First-principles data

According to MACE-MPA-0 (machine-learned potential), HfTi₂B₄ (space group Immm, #71) has a volume of 10.2 Å3/atom.

At the MACE-MPA-0 (machine-learned potential) level, Sr₇In₃O₂ (space group Cmmm, #65) (uniaxial [100] strain of +1%) shows a volume of 29.1 Å3/atom.

According to PET-OMat-S (machine-learned potential), SrMg₂Pt (space group Cmcm, #63) has a volume of 25.2 Å3/atom.

At the GGA-PBEsol level, NaLaTi₂O₆ (sodium lanthanum titanate) (space group P4/mmm, #123) (external pressure of 2.5 GPa) shows a volume of 11.4 Å3/atom.